* gas-phase reaction Rh2Cl2(CO)4 → Rh2Cl2(CO)3 + CO: RPBE//PBE0-D3(BJ) (remark: not checked against measurements) enthalpy of reaction at 298 K 199.4 kJ/mol
* the gas-phase reaction SiCl3(NHtBu) → SiCl3(NH2) + Me2C=CH2: ωB97M-V//PBE0-D3(BJ) (remark: not checked against measurements) enthalpy of reaction at 298 K 67.6 kJ/mol, ΔrG (298 K, 1 bar) 11 kJ/mol, ΔrG (500 K, 1 bar) -29 kJ/mol, ΔrG (700 K, 1 bar) -70 kJ/mol
* gas-phase reaction SiH3(NMe2) + HF → SiH3F + HNMe2: PBE0-D3(BJ) (remark: not checked against measurements) enthalpy of reaction at 298 K -70.4 kJ/mol, entropy of reaction, ΔS_rxn (T = 298 K, P = 1 bar) 10 J/(mol K)
* gas-phase reaction CrCp2 + H2O → CrCp(OH) + CpH: PBE0-D3(BJ) (remark: not checked against measurements; a ground state's spin is unsure) enthalpy of reaction at 298 K 86.7 kJ/mol, entropy of reaction, ΔS_rxn (T = 298 K, P = 1 bar) 55 J/(mol K)
* the gas-phase reaction Hf(MeCp)2(CH3)2 + cyclo[NHSiH2NHSiH2] → Hf(cyclo[NSiH2NHSiH2])(MeCp)(CH3)2 + MeCpH, second reactant: a molecular model of a silazane ring of two Si; surface modeled: silicon nitride; MeCpH: 1-methylcyclopentadiene: PW6B95-D3(BJ)//ωB97X-D3(BJ) (remark: not checked against measurements; a structure keeps a stray imaginary mode) ΔH_rxn at 298 K 66.2 kJ/mol
* gas-phase reaction cyclo[C(CH3)CH2CH2CH2CH] → cyclo[C(CH3)CH2CH2CHCH] + H: ωB97M-V//PBE0-D3(BJ) (remark: not checked against measurements) enthalpy of reaction at 298 K 349.4 kJ/mol
* gas-phase reaction SiCl(CH3)3 + C6H5OH → Si(CH3)3(OC6H5) + HCl, second reactant: a molecular model of a phenolic hydroxyl; surface modeled: an oxidised carbon mask, or a resist: PBE0-D3(BJ)//ωB97X-D3(BJ) (remark: not checked against measurements) ΔH_rxn at 298 K 12.7 kJ/mol
* the gas-phase abstraction Ru(PhEt)(chd) + H → Ru(cyclo[CH2CHCHCHCHCH])(PhEt) + H2, PhEt: ethylbenzene, chd: 1,3-cyclohexadiene: r2SCAN-D4//ωB97X-D3(BJ) (remark: the same calculation in ωB97M-V missed its lab check on transition metals' reaction enthalpies) ΔH_rxn at 298 K -84.3 kJ/mol